Measurements on CuInTe2 (I-42d) find a formation enthalpy of -107.1 kJ/mol. We ran SCAN on chalcopyrite copper indium telluride and found that its energy of formation is -0.30 eV/atom.